Computed values

At the DFT (PBEsol) level, YIn3AlN5 (space group Imm2) shows a direction-averaged hole mass m_h (harmonic mean) of 0.614 m0, a shear modulus (VRH average) of 46.38 GPa, an isotropic Young's modulus in the Voigt–Reuss–Hill (VRH) scheme of 125.3 GPa, a Poisson's ratio ν_H in the Hill approximation of 0.351 and a longitudinal sound speed in the polycrystalline material of 5.823 km/s.
According to rVV10, C4H10N4O2 (space group P21/c) (+3.6% shear strain between [010] and [001]) (remark: doubtful) has a direction-averaged hole mass m_h (harmonic mean) of 4.682 m0.
At the mBJ level, tetragonal cesium perrhenate (space group I41/amd) (remark: doubtful) shows a direction-averaged hole mass m_h (harmonic mean) of 4.787 m0.
At the rev-vdW-DF2 level, LuCsCl2Br2 (space group R3m) (at 0.5 GPa) (remark: doubtful) shows a direction-averaged hole mass m_h (harmonic mean) of 2.113 m0.
According to DFT (PBEsol), Rb4O8ICl3 (space group Imm2) (-2% uniaxial strain along [010]) has a direction-averaged hole mass m_h (harmonic mean) of 1.655 m0, a strain energy per atom of 0.831 meV/atom and a tension-positive uniaxial stress of -0.524 GPa.
At the HISS level, AlGaP2Te4Se4 (space group P1) (+0.5% uniaxial strain along [100]) (remark: doubtful) shows a direction-averaged hole mass m_h (harmonic mean) of 0.510 m0.
At the DFT (PBEsol) level, ZrAg4Te4 (space group I-42m) shows a direction-averaged hole mass m_h (harmonic mean) of 0.748 m0.
According to r2SCAN+D4, NaKRb4Sb2 (space group P-6m2) (remark: doubtful) has a direction-averaged hole mass m_h (harmonic mean) of 1.409 m0.
According to rev-vdW-DF2, Ga2SeS (space group R3m) ((0001) in-plane biaxial strain of +2%, no out-of-plane cell relaxation) has a direction-averaged hole mass m_h (harmonic mean) of 0.281 m0, a strain energy per atom of 6.347 meV/atom and an average in-plane stress (tensile positive) of 2.256 GPa.
According to DFT (PBEsol), Sb4Ta2O11 (space group P-1) (remark: doubtful: two programs disagree under PBEsol) has a direction-averaged hole mass m_h (harmonic mean) of 3.097 m0.
At the DFT (PBEsol) level, CoZnKH6 (space group P312) (at 10 GPa) shows a direction-averaged hole mass m_h (harmonic mean) of 1.110 m0.
At the DFT-LDA level, C8H18N2Te4 (space group C2/m) shows a direction-averaged hole mass m_h (harmonic mean) of 1.203 m0.
At the r2SCAN meta-GGA level, InY3S6 (space group Cmc21) (keeping the Bi3InS6 lattice) (remark: doubtful) shows a direction-averaged hole mass m_h (harmonic mean) of 0.836 m0.
At the r2SCAN+D3(BJ) level, C6H10F6N2Si (space group P2/c) (at 8 GPa) shows a direction-averaged hole mass m_h (harmonic mean) of 3.239 m0.
According to r2SCAN+D3(BJ)-ATM, InAlCu2O4 (space group R-3m) (remark: doubtful) has a direction-averaged hole mass m_h (harmonic mean) of 2.914 m0.
At the rev-vdW-DF2 level, C6H18BGaO (space group P21/c) (at 2 GPa) shows a direction-averaged hole mass m_h (harmonic mean) of 3.572 m0.
According to r2SCAN meta-GGA, CdZn3GeO6 (space group R3m) (remark: doubtful: the gap is so narrow that the bands may be inverted) has a direction-averaged hole mass m_h (harmonic mean) of 0.342 m0.
At the r2SCAN meta-GGA level, PbZrO3 (lead zirconium oxide) (space group P21/m) (remark: doubtful) shows a direction-averaged hole mass m_h (harmonic mean) of 1.353 m0.
At the r2SCAN+D3(BJ) level, C24H15NF6O8S8 (space group P-1) (remark: doubtful: the cell isn't fully relaxed) shows a direction-averaged hole mass m_h (harmonic mean) of 1.998 m0, a shear modulus (VRH average) of 12.06 GPa, an isotropic Young's modulus in the Voigt–Reuss–Hill (VRH) scheme of 31.48 GPa and a Poisson's ratio ν_H in the Hill approximation of 0.305.
According to BLYP, HfZnCu2S4 (space group Pmn21) has a direction-averaged hole mass m_h (harmonic mean) of 1.086 m0.
According to DFT-LDA, C4H3As3 (space group Pc) has a direction-averaged hole mass m_h (harmonic mean) of 3.676 m0.
According to DFT-LDA, C6Cl6 (hexachlorobenzene) (space group P21/c) (remark: doubtful) has a direction-averaged hole mass m_h (harmonic mean) of 3.471 m0.
At the PBEsol+D3 level, NaSeO4 (space group P-1) (remark: doubtful) shows a direction-averaged hole mass m_h (harmonic mean) of 8.486 m0.
At the r2SCAN+rVV10 level, ZnSnSe2 (space group P63mc) shows a direction-averaged hole mass m_h (harmonic mean) of 0.387 m0.